Task: estimate the DFT (r2SCAN) result for the (001) face of Ba4Zn2O (space group I4/mmm) (remark: on (001), N next to Ba, H to Ba and Zn).
Answer: energy barrier for NH3 dissociation from the molecularly adsorbed state (r²SCAN) 0.97 eV, kinetic barrier to dissociative adsorption of NH3 gas with the r2SCAN meta-GGA 0.40 eV and r2SCAN transition-state energy for NH3 dissociation 0.4 eV

Q: What does DFT (r2SCAN) give for the (102) surface of LaRhAsO (space group P4/nmm) (remark: on (102), nearest to Rh)?
A: The kinetic barrier to dissociative adsorption of H2 gas with the r2SCAN meta-GGA is 0.14 eV, the energy barrier for H2 dissociation from the molecularly adsorbed state (r²SCAN) is 0.17 eV, the r2SCAN transition-state energy for H2 dissociation is 0.06 eV and the dissociative chemisorption energy of H2 with fragments on neighbouring sites at the r²SCAN level is 0.03 eV.